{"formula": "Co6ZnGaSn4", "sg": "P6/mmm", "xc": "PBEsol", "D(E) averaged from about 0.4 eV below to about 0.4 eV above EF [states/eV per atom]": 1.056, "DOS spin polarization near EF [%]": -48.28, "arithmetic mean of the Voigt and Reuss shear moduli [GPa]": 51.64, "VRH-averaged elastic modulus E [GPa]": 138.2, "stiffness matrix element C11 [GPa]": 194.4, "stiffness matrix element C12 [GPa]": 143.2}
{"formula": "half-Heusler ZrPtSn", "case": "-1.5% axial strain in the [001] direction", "xc": "r²SCAN", "mass per unit volume [g/cm^3]": 10.41, "average nearest-neighbor distance [Å]": 2.758, "shortest center-to-vertex distance in the Zr coordination polyhedron [Å]": 2.758, "maximum distance from Zr to its first-shell neighbors [Å]": 2.758, "mean transverse strain ε_trans [%]": 0.482}
{"formula": "ScZr3", "sg": "P-6m2", "case": "using the YZr3 cell parameters", "xc": "HSE06", "D(E) averaged from about 0.2 eV below to about 0.2 eV above EF [states/eV per atom]": 0.778, "average Fermi velocity [10⁵ m/s]": 3.088}
{"formula": "CoNi5", "sg": "Cmmm", "xc": "vdW-DF-cx", "net magnetic moment μ [μ_B/atom]": 0.80}
{"formula": "Au2Zn", "sg": "Cmc21", "xc": "r2SCAN+SOC", "V/N [Å^3/atom]": 16.7}
{"formula": "GaZn2SbSO5", "sg": "P1", "xc": "r2SCAN+D3(BJ)", "remark": "doubtful", "orientationally averaged electronic relative permittivity εr,∞": 5.184, "mean long-wavelength refractive index": 2.277}
{"formula": "CaLaPdAu", "sg": "F-43m", "xc": "HSE06", "theoretical energy gap [eV]": 0.00}
{"formula": "AcLaTl2Se3S", "sg": "Pm", "xc": "PBEsol", "bulk modulus B [GPa]": 38}